Computed values

Within r2SCAN+rVV10, a surface Ge atom (bonded to H and 2 Ge, and to Al of the adsorbate; 0.2 Å above the adsorbate-free surface's top heavy atom) beside reacted AlMe2(OiPr) (inserted into a surface Ge-Si bond) on Si0.5Ge0.5(100)-(2×1) slab whose dimer atoms each carry one H (surface concentration Γ = 0.82 nm⁻²) (remark: one random arrangement of the alloy; other products may be lower) is found to have an internuclear distance of the germanium-hydrogen bond of 1.55 angstrom, a bonded Ge–Ge distance of 2.44 angstrom and a Ge(surface)-Al(adsorbate) bond distance of 2.52 angstrom.